## Sr$_2$Ag$_2$ZrSe$_3$S$_2$ [C2/m, No. 12]
DFT (PBEsol) results
energy of mixing ΔE$_{mix}$ (reference states: Sr$_2$Ag$_2$ZrS$_5$ and Sr$_2$Ag$_2$ZrSe$_5$, both in space group C2/m): 6.577 meV per atom